Computed values

monoclinic CsRb3As4O8 [#6] by SCAN (remark: doubtful: it includes the strain energy of another functional's geometry) -> ΔE_mix vs. Pbcm RbAsO2 and Pbcm CsAsO2 5.251 meV/atom